Q: What does DFT (PBEsol) give for hexagonal CdGeAs4P2 [P-6m2] (at 3 GPa)?
A: The DOS near EF (about ±0.2 eV) is 0.317 states/eV per atom.